Calculated properties

the short-circuited Pt/PbTiO$_{3}$/Pt heterostructure (tetragonal P4mm film, all layers (001)-oriented) (17 cation planes thick, ending in PbO, fcc Pt strained to fit the film, abrupt single-domain model, with La in place of all the outermost cations at its top interface, polarized away from the top interface) was studied in RPBE on r²SCAN+rVV10 geometries (remark: not checked against measurements; a band edge is near the Fermi level in r2SCAN+rVV10, so carriers may spill into the film), where its ΔΦ$_{Bn}$ (top interface, vs. stoichiometric interface) equals 0.44 eV. Within r²SCAN+rVV10, a Si atom (bonded to 4 Si) of gaseous neopentasilane (Si5H12) (isolated gas-phase molecule) is found to have a length of the Si–Si bond of 2.34 Å. the gas-phase reaction Ta(NtBu)H3 → Ta(NtBu)H2 + H was studied in a collision-limit estimate on PBE0-D3(BJ) (remark: not checked against measurements), where its upper-limit estimate of log10(k$_{∞}$ / s⁻¹) at T = 200 °C equals -18.5, its upper-limit estimate of log10(k$_{∞}$ / s⁻¹) at T = 300 °C equals -12.3 and its upper-limit estimate of log10(k$_{∞}$ / s⁻¹) at T = 400 °C equals -7.9. A Ga atom (bonded to 4 O; 3.71 Å from the defect) at interstitial H (charge +1; as a hydroxyl; nearest metals Ga at 2.4 Å, Zn at 2.5 Å, Zn at 2.8 Å, Zn at 2.9 Å and Zn at 2.9 Å) in amorphous In-Ga-Zn-O (In:Ga:Zn = 1:3:2) was studied in LAK on r²SCAN geometries (remark: such values missed their lab check; a learned potential made the glass), where its gallium-71 quadrupolar coupling C_Q equals -11.2 MHz. An O atom (neighbours Ga at 1.83 Å (which has 4 O), Zn at 1.89 Å (4 O), Zn at 2.20 Å (4 O), In at 2.30 Å (6 O); 2.82 Å from the defect) at an O vacancy holding two H (charge +1; as two H on metals; the missing O was bonded to 1 Ga and 2 Zn; nearest metals Zn at 1.7 Å, Zn at 2.6 Å, Ga at 3.5 Å, Zn at 3.5 Å and Zn at 3.5 Å) in amorphous form of InGaZnO$_{4}$ was studied in HSE06 on r²SCAN geometries (remark: a learned potential made the glass; this form is never the stable one in HSE06), where its local s spin magnetization inside the PAW sphere equals 0.003 electrons and its α minus β p-electron population in the atom's PAW sphere equals 0.032 electrons. Within r²SCAN ΔSCF on r²SCAN+rVV10 geometries, a C atom (bonded to 3 H and N; one of 2 alike) of intact adsorbed 1,3-dimethylimidazol-2-ylidene on dried amorphous SiO2, with strained, exposed Si and 1.4 free OH per nm² (coverage 0.69 per nm²) (remark: its lab check passed, but had no case like this; one small patch, and a learned potential made the glass; the surface is metastable, as it has a lower form) is found to have a BE(C 1s) relative to E$_{vac}$ of the surface prior to adsorption (single-line experimental calibration) of 292.31 eV. SiHN(C(CH$_{3}$)(NCH$_{3}$))(CH$_{3}$) on Ru(10$\bar{1}$1) was studied in rev-vdW-DF2 (remark: this method missed its lab check; some starts fell apart, so it may be short-lived), where its formation energy ΔE$_{f}$ with respect to gaseous CH$_{4}$, NH$_{3}$, SiH$_{4}$ and H$_{2}$ equals 0.17 eV. Si$_{0.5}$Ge$_{0.5}$(100)-2×1 with one Cl per dimer atom, post-replacement of 3.3 Cl/nm² with F (1.23 nm² surface cell) was studied in HSE06//r²SCAN+rVV10 (remark: one random arrangement of the alloy; r2SCAN+rVV10 missed its lab check on level shifts), where its change in the vacuum level from the unmodified surface, with potentials aligned deep in the slab equals 0.31 eV.